Simulation summary

Within G₀W₀@r2SCAN, hexagonal O₂SY₂ is found to have a r2SCAN-based G0W0 direct–fundamental gap difference of 0.10 eV.